RPBE predicts that W substituting for Si at the coincidence interface of C54 TiSi$_{2}$(001) with Ru(0001) (one solute atom per 0.79 nm², matched at 1:3 surface cells, rotated by 29.9°, Ru strained by 2% and 1.4%, with a the shortest axis and c the longest) (remark: the same calculation in r2SCAN missed its lab check; an idealized interface, with no sites tried inside the Ru; the conductor would break within itself first) has a ΔW$_{sep}$ per solute atom (Rice-Wang), solute on the Ru fracture surface, negative for embrittlement of 0.82 eV.
dielectric-dependent r²SCAN hybrid on r²SCAN geometries gives boron on the silicon site at the undissociated screw dislocation in SiC (silicon carbide) (space group F$\bar{4}$3m, No. 216) (Burgers vector 1/2⟨110⟩, line along ⟨110⟩, core structure: glide set, reconstructed with a double period, one defect per 12.3 Å of line) (remark: the same calculation in r2SCAN missed its lab check in Si) a binding energy to the dislocation (positive = attractive) for a mid-gap Fermi level, charge state +1 at the core and -1 in the bulk of 1.57 eV.